Computed values

r²SCAN+rVV10 run on Rb(HNO3)3(NO3) in #146 finished: EST (hole) = 1.76 eV, self-trapped hole (STH) level above Ev = 3.31 eV
BEEF-vdW, on RPBE's structures run on silver scandium tin telluride Ag4ScSn3Te8 in #166, (01-117) slab finished: H adsorption energy (BEEF-vdW) = -0.16 eV, adsorption energy ΔE_ads of CO calculated with the BEEF-vdW functional = -0.57 eV, BEEF-vdW adsorption energy difference E_ads(H) − E_ads(CO) = 0.41 eV
r²SCAN run on inverse Heusler Mn2CoSi finished: density = 7.29 g/cc, E_hull (compound itself excluded from the hull) = 72 meV per atom, E_coh = 4.27 eV/atom, DOS at EF = 0.45 per eV per atom
r²SCAN run on zirconium cadmium gallium nitride Zr16Cd5Ga5N8 in #187 finished: formation energy per atom = -1.13 eV/atom
r²SCAN run on Mg11Zn4ScS16 in I4/mmm finished: bulk modulus B = 83 GPa
r²SCAN run on beta-BaB4O7 finished: theoretical smallest direct gap = 7.34 eV
r²SCAN run on Ni6OsZn intermetallic in #225, (331) slab finished: γ_surf = 2.47 J/m2
r²SCAN+rVV10 run on strontium tin germanide SrSnGe in #156 finished: bulk modulus B = 46 GPa
HSE06 run on CaScGaO4 in Pnma finished: total magnetic moment per atom = 0.00 μB/atom
r²SCAN run on barium thorium oxide Ba2Th3O8 in #2, (10-2) slab finished: γ_surf = 0.68 J/m2
r²SCAN run on BaZr6Ta2Sb4S24(2-1-11) in #162 finished: γ_surf = 0.27 J/m2
r²SCAN run on gallium sulfide Ga2S3 in #20, (110) slab finished: γ_surf = 0.43 J/m2
r²SCAN run on GaAsO4 in #113 finished: bulk modulus B = 224 GPa
r²SCAN+rVV10 run on ordered SnTe0.5S0.5 in #11 finished: bulk modulus B = 29 GPa
r²SCAN run on PbLa3Sb4Se4S8(001) in #1 finished: molecular H2O adsorption energy (DFT, r2SCAN) = -0.92 eV
HSE06 run on Ca17AuMo5ReO36 in #1 finished: theoretical VBM–CBM gap = 2.24 eV